DFT (LDA) run on BaSe2 (space group C2/c, #15) (remark: doubtful) finished: directionally averaged hole effective mass (harmonic mean) = 1.097 m_e
rev-vdW-DF2 run on MgO2Pb (space group P4mm, #99), freestanding sheet, thickness 1 layer finished: directionally averaged hole effective mass (harmonic mean) = 0.821 m_e
PBE+D3(BJ) run on InS (space group C2/m), sheet, 3 layers finished: directionally averaged hole effective mass (harmonic mean) = 1.291 m_e
DFT-PBE run on AlGa2B3N3P3 (space group P31m) finished: directionally averaged hole effective mass (harmonic mean) = 0.416 m_e, modulus of rigidity (Hill average) = 116.6 GPa, Young's modulus (Voigt–Reuss–Hill average) = 280.7 GPa, ω_max(Γ) of the simulation cell = 850.2 cm-1, E_mix (ref. AlBNP and GaBNP, both P3m1) = -0.308 meV atom⁻¹